bare Pt(111), reaction C4H7O* + H2 → butanal + H* at a full inhibitor layer of butanal (bound by butanal → C4H7O* + ½ H2; 5.4 per nm²), 1.67 nm² cell / r²SCAN+rVV10 (remark: an unconfirmed saddle) / q_Bader of the reacting Pt atom at the transition state 0.03 e / q_Bader of the reacting C atom at the transition state 0.97 e